| Crystal | Case | Method | Remark | Result |
|---|---|---|---|---|
| the gas-phase ion-pair formation e⁻ + Si(O)MeF → SiOF⁻ + CH3⁺ + e⁻ | - | CCSD(T)//ωB97X-D3(BJ) | not checked against measurements | thermochemical threshold energy at 0 K 10.62 eV |
| amorphous SiO₂ with a surface Si-CH₃ density of 4.1 nm⁻² | etch step (*O)3Si(CH3) + H2O(g) → (*O)3Si(OH) + CH4(g) (H2O replacing CH3), Si site, reactant r(Si-O) = 1.61, 1.64, 1.66 Å and r(Si-C) = 1.84 Å, rupture of the 1.84 Å bond, A_cell = 1.45 nm² | HSE06-D3(BJ)//r2SCAN+rVV10 with a ωB97M-V cluster correction | not checked against measurements; may include the release of crowding strain; one patch of a glass that a learned potential made; one site of one small amorphous model | reaction energy (from the separated reactants to the separated products) -1.18 eV; reaction energy (from the separated reactants to the adsorbed products, before desorption) -1.31 eV; desorption energy of the gaseous product 0.13 eV |